Simulation summary

Q: What does r2SCAN meta-GGA give for Sc₂AlN₃ (space group P3̄m1, no. 164) (remark: doubtful: it includes the strain energy of another functional's geometry)?
A: The formation energy is -1.90 eV per atom.

Q: What does vdW-DF-cx give for WMo₃SeTe₇ (space group Pm, no. 6) (remark: doubtful: it includes the strain energy of another functional's geometry)?
A: The formation energy is -0.16 eV per atom.